| crystal | case | functional | remark | Marcus capture barrier (hole capture at charge 0) [eV] |
|---|---|---|---|---|
| wurtzite gallium nitride | Cd(Ga)–Cd(Ga) pair, total spin moment of 3 μB in the +1 charge state and 2 μB in the 0 charge state | HSE | the spin is unsure; from an extrapolated curve; such barriers missed their lab check, and real ones can be far lower | 0.05 |